Simulation summary

Q: What does ωB97M-V/SMD//B3LYP-D4 give for the fourth transition state in the aqueous cleavage of the Si-N bond of Si(NH2)2F-NHSiH3 (a cluster model of silicon nitride) by F⁻ (3 further explicit waters, etchant at 1 mol/L, associative path; at this point: H transfer)?
A: The Si(central)–N(leaving) Wiberg index is 0.48, the partial charge on the central Si from IAO population analysis is 1.82 e and the intrinsic atomic orbital (IAO) charge of the departing nitrogen is -1.04 e.

Q: What does ωB97M-V/SMD//B3LYP-D4 give for the third intermediate in the aqueous cleavage of the Si-N bond of SiF3-NHSi(OH)3 (a cluster model of silicon nitride) by HF (3 further explicit waters, etchant at 1 mol/L, associative path; at this point: adduct)?
A: The Si(central)–N(leaving) Wiberg index is 0.42, the partial charge on the central Si from IAO population analysis is 1.98 e, the intrinsic atomic orbital (IAO) charge of the departing nitrogen is -0.97 e and the Wiberg bond order of the new Si–O bond is 0.42.

Task: estimate the ωB97M-V/SMD//B3LYP-D4 result for the fifth transition state in the aqueous cleavage of the Si-N bond of Si(NH2)3-NH2 (a cluster model of silicon nitride) by H3PO4 with H3O⁺ (3 further explicit waters, etchant at 1 mol/L, its parts already together, associative path; at this point: Si-N breaks).
Answer: Si(central)–N(leaving) Wiberg index 0.08, partial charge on the central Si from IAO population analysis 1.82 e and intrinsic atomic orbital (IAO) charge of the departing nitrogen -0.86 e

Q: What does ωB97M-V/SMD//B3LYP-D4 give for the second transition state in the aqueous cleavage of the Si-N bond of SiF3-NHSiH3 (a cluster model of silicon nitride) by water (helped by F⁻) (3 further explicit waters, etchant at 1 mol/L, associative path; at this point: Si-O forms)?
A: The Si(central)–N(leaving) Wiberg index is 0.73, the partial charge on the central Si from IAO population analysis is 1.97 e, the intrinsic atomic orbital (IAO) charge of the departing nitrogen is -1.20 e and the Si-O Wiberg bond order (forming bond) is 0.12.

Q: What does ωB97M-V/SMD//B3LYP-D4 give for the second intermediate in the aqueous cleavage of the Si-N bond of SiF3-N(SiH3)2 (a cluster model of silicon nitride) by HO2⁻ (keeping its O-O bond) (3 further explicit waters, etchant at 1 mol/L, associative path; at this point: adduct)?
A: The Si(central)–N(leaving) Wiberg index is 0.61, the partial charge on the central Si from IAO population analysis is 1.89 e and the intrinsic atomic orbital (IAO) charge of the departing nitrogen is -1.33 e.

Task: estimate the ωB97M-V/SMD//B3LYP-D4 result for the second intermediate minimum on the reaction profile for Si–N scission by H2PO4⁻ in the water-solvated silicon nitride model cluster SiF3-NHSiH3 (3 further explicit waters, etchant at 1 mol/L, associative path; at this point: adduct).
Answer: Si(central)–N(leaving) Wiberg index 0.46, partial charge on the central Si from IAO population analysis 2.01 e, intrinsic atomic orbital (IAO) charge of the departing nitrogen -0.96 e and Wiberg bond order of the new Si–O bond 0.67

Task: estimate the ωB97M-V/SMD//B3LYP-D4 result for the second intermediate in the aqueous cleavage of the Si-N bond of Si(NH2)2-NH in the ring Si(NH2)2NH(SiH2NH)2 (a cluster model of silicon nitride) by H3PO4 (3 further explicit waters, etchant at 1 mol/L, associative path; at this point: adduct).
Answer: Si(central)–N(leaving) Wiberg index 0.44, partial charge on the central Si from IAO population analysis 1.73 e, intrinsic atomic orbital (IAO) charge of the departing nitrogen -0.94 e and Wiberg bond order of the new Si–O bond 0.64

Task: estimate the ωB97M-V/SMD//B3LYP-D4 result for the intermediate in the aqueous cleavage of the Si-N bond of Si(NH2)3-NH2 (a cluster model of silicon nitride) by water (helped by NH4⁺) (3 further explicit waters, etchant at 1 mol/L, associative path; at this point: adduct).
Answer: Si(central)–N(leaving) Wiberg index 0.37, partial charge on the central Si from IAO population analysis 1.73 e, intrinsic atomic orbital (IAO) charge of the departing nitrogen -0.77 e and Wiberg bond order of the new Si–O bond 0.57

Task: estimate the ωB97M-V/SMD//B3LYP-D4 result for the third transition state in the aqueous cleavage of the Si-N bond of Si(NH2)2(OH)-NHSiH3 (a cluster model of silicon nitride) by H2PO4⁻ (3 further explicit waters, etchant at 1 mol/L, associative path; at this point: Si-N breaks) (remark: the vibrations don't confirm a saddle).
Answer: Si(central)–N(leaving) Wiberg index 0.08, partial charge on the central Si from IAO population analysis 1.85 e and intrinsic atomic orbital (IAO) charge of the departing nitrogen -1.02 e

Task: estimate the ωB97M-V/SMD//B3LYP-D4 result for the third intermediate in the aqueous cleavage of the Si-N bond of Si(NH2)2F-NHSiH3 (a cluster model of silicon nitride) by HF2⁻ (1 further explicit water, etchant at 1 mol/L, associative path; at this point: adduct).
Answer: Si(central)–N(leaving) Wiberg index 0.61, partial charge on the central Si from IAO population analysis 1.86 e and intrinsic atomic orbital (IAO) charge of the departing nitrogen -1.21 e

Task: estimate the ωB97M-V/SMD//B3LYP-D4 result for the third intermediate in the aqueous cleavage of the Si-N bond of Si(NH2)2F-NH2 (a cluster model of silicon nitride) by H3PO4 (3 further explicit waters, etchant at 1 mol/L, associative path; at this point: adduct).
Answer: Si(central)–N(leaving) Wiberg index 0.46, partial charge on the central Si from IAO population analysis 1.81 e and intrinsic atomic orbital (IAO) charge of the departing nitrogen -0.75 e

Task: estimate the ωB97M-V/SMD//B3LYP-D4 result for the first activated complex in the rupture of the Si–N bond of SiF3–NHSiH3 (a cluster mimicking silicon nitride) by HF2⁻ in aqueous medium (no further explicit waters, etchant at 1 mol/L, associative path; at this point: Si-F forms).
Answer: Si(central)–N(leaving) Wiberg index 0.86, partial charge on the central Si from IAO population analysis 2.07 e, intrinsic atomic orbital (IAO) charge of the departing nitrogen -1.23 e and Si-F Wiberg bond order (forming bond) 0.04

Q: What does ωB97M-V/SMD//B3LYP-D4 give for the third intermediate in the aqueous cleavage of the Si-N bond of Si(NHSiH3)(NH2)2-NH2 (a cluster model of silicon nitride) by water (3 further explicit waters, in pure water, associative path; at this point: adduct)?
A: The Si(central)–N(leaving) Wiberg index is 0.39, the partial charge on the central Si from IAO population analysis is 1.72 e, the intrinsic atomic orbital (IAO) charge of the departing nitrogen is -0.76 e and the Wiberg bond order of the new Si–O bond is 0.86.

Task: estimate the ωB97M-V/SMD//B3LYP-D4 result for the fifth intermediate in the aqueous cleavage of the Si-N bond of SiF3-N(SiH3)2 (a cluster model of silicon nitride) by water (helped by HF) (3 further explicit waters, etchant at 1 mol/L, associative path; at this point: adduct).
Answer: Si(central)–N(leaving) Wiberg index 0.42, partial charge on the central Si from IAO population analysis 2.00 e, intrinsic atomic orbital (IAO) charge of the departing nitrogen -1.10 e and Wiberg bond order of the new Si–O bond 0.75

Task: estimate the ωB97M-V/SMD//B3LYP-D4 result for the fourth transition state in the aqueous cleavage of the Si-N bond of Si(NH2)F2-N(SiH3)2 (a cluster model of silicon nitride) by HF with H3O⁺ (3 further explicit waters, etchant at 1 mol/L, its parts already together, associative path; at this point: H transfer).
Answer: Si(central)–N(leaving) Wiberg index 0.43, partial charge on the central Si from IAO population analysis 1.91 e and intrinsic atomic orbital (IAO) charge of the departing nitrogen -1.10 e

Task: estimate the ωB97M-V/SMD//B3LYP-D4 result for the third intermediate in the aqueous cleavage of the Si-N bond of SiF3-NH2 (a cluster model of silicon nitride) by F⁻ (3 further explicit waters, etchant at 1 mol/L, associative path; at this point: adduct).
Answer: Si(central)–N(leaving) Wiberg index 0.41, partial charge on the central Si from IAO population analysis 1.97 e, intrinsic atomic orbital (IAO) charge of the departing nitrogen -0.77 e and Wiberg bond order of the new Si–O bond 0.57